First-principles data

| Formula | Space group | Case | Theory | Remark | Result |
|---|---|---|---|---|---|
| PbTi2HfO6 | Fm-3m | under 8 GPa | LAK | doubtful | magnetization M 0.19 μB per atom |
| MgAg2TiSe4 | I-4 | - | BEEF-vdW | - | formation energy per atom -0.72 eV per atom |
| Ca2HfSe4 | P2_1/m | - | r2SCAN | - | V/N 28.5 Å³ per atom |
| NbSnS4 | P2/m | - | MS-B86bl | doubtful: it includes the strain energy of another functional's geometry | formation energy per atom -0.54 eV per atom |